compound & space group & functional & remark & result \\
\hline
AlTa₂C MAX phase & - & RPBE + Boltzmann transport & the same calculation in r2SCAN missed its lab check & electron mean free path in the a direction at 295 K, as the ρλ product over the electron-phonon resistivity 9.54 nm; electron mean free path λ along c at 295 K, from the ρλ product and the phonon-limited resistivity 8.21 nm; current-weighted electron mean free path along the a axis at 295 K 10.6 nm; current-weighted electron MFP along c at 295 K 8.91 nm \\
CsCl-type AlOs & - & r²SCAN + SOC + Boltzmann transport & the same calculation in r2SCAN missed its lab check & electron mean free path λ at 295 K, from the ρλ product and the phonon-limited resistivity 7.86 nm; λe (current-weighted, T = 295 K) 8.31 nm \\
RhB & P63/mmc & r²SCAN + Boltzmann transport & this method missed its lab check & electron mean free path in the a direction at 295 K, as the ρλ product over the electron-phonon resistivity 26.5 nm; electron mean free path λ along c at 295 K, from the ρλ product and the phonon-limited resistivity 23.4 nm; current-weighted electron mean free path along the a axis at 295 K 28.0 nm; current-weighted electron MFP along c at 295 K 24.3 nm \\
L12 InMg₃ & - & PBEsol + Boltzmann transport & the same calculation in r2SCAN missed its lab check & electron mean free path λ at 295 K, from the ρλ product and the phonon-limited resistivity 15.4 nm; λe (current-weighted, T = 295 K) 16.1 nm \\